DFT results

Crystal, Symmetry, Case, experimental value, Method, Remark, Computed band gap [eV]
tetragonal ZnSc₂Mg(110), "P4/mmm, tetragonal", 9.4 Å thin film, -, HISS, -, 0.0
rhombohedral AuNiPd₂(101̄0), "R3̄m, rhombohedral", 6.4 Å thin film, -, HISS, -, 0.0
orthorhombic GaAlBi₂O₆, "Pcc2, orthorhombic", -, -, DSH, "doubtful: the k-points may have missed a band edge, or a crossing of bands", 4.0
Sr2Pd2Ag, P4/mbm, "(100) surface, 14.8 Å film", -, r2SCAN meta-GGA, -, 0.0
monoclinic PtHf₂S₃Se₃, "Cm, monoclinic", "2D sheet, 1 monolayer", -, HISS, -, 2.0
Mg3V2O8, R-3m, -, "Mg3V2O8 (Cmce): optical gap 3.85 eV (fundamental absorption boundary, optical absorption)", HSE06 hybrid DFT, -, 4.7
cubic MoW₂Nb, "Fm3̄m, cubic", -, -, HSE06 hybrid DFT, -, 0.0
orthorhombic BiLaTe, "Pnma, orthorhombic", -, -, HSE12s, -, 0.4